DFT results

crystal, symmetry, functional, theoretical widest gap near the Fermi level [eV], theoretical gap between filled and empty levels [eV]
cubic perovskite CsCdF3, Pm-3m, DFT (PBEsol), 3.153, 3.153